EuIrSi (space group I4₁md) / r2SCAN / net spin moment: 0.00 μB/atom
ZrFe4Co6Pd (space group P4/mmm) / PBE / net spin moment: 1.62 μB/atom
K2MnSiSe4 (space group I-42m) / r2SCAN / net spin moment: 0.00 μB/atom
SrLuCuTe₃ (space group Cmcm) / HSE06 / net spin moment: 0.00 μB/atom
NaCaPO4 (space group P3m1) / r²SCAN+rVV10 / net spin moment: 0.00 μB/atom
PdPtBe₂ (space group P4/mmm) / r2SCAN / net spin moment: 0.00 μB/atom
CaBe₂Sb₂ (space group P3̄m1) / r²SCAN+rVV10 / net spin moment: 0.00 μB/atom
Co2BeAl2 (space group I4/mmm) / PBE / net spin moment: 0.02 μB/atom
BaGdAuTe₃ (space group Cmcm) / PBE / net spin moment: 0.00 μB/atom
Li₃Cr₂SiF₁₂ (space group Fddd) / r²SCAN+U (remark: the magnetic order is undecided) / net spin moment: 0.39 μB/atom
Zr₂MnSi₂ (space group P4/mbm) / r2SCAN / net spin moment: 0.54 μB/atom
cadmium(II) fluoride (CdF₂) (space group I4₁/amd) / r²SCAN+D4 / net spin moment: 0.00 μB/atom